Simulation summary

wurtzite MgTe in P63mc, Sb on Te's site by r2SCAN+rVV10 with HSE06 band edges -> emission width at 300 K (electron capture at charge 0) 0.35 eV
SrCaAuBi intermetallic in F-43m, cubic, (111) slab, outermost layer a half layer of Au, subsurface Sr and, on the other side, outermost layer a half layer of Au, subsurface Ca by r2SCAN+rVV10 -> mean surface energy 0.65 J/m², mean tensile surface stress averaged over directions 0.8 N/m